When the Ta_Ru + N_i defect complex in Ru in P63/mmc (96-site cell, d_pair = 2.05 Å, 4 host neighbors in common, CN(N–Ru) = 5) is calculated with r2SCAN meta-GGA, the shortest N-Ru interatomic distance is 1.97 Å.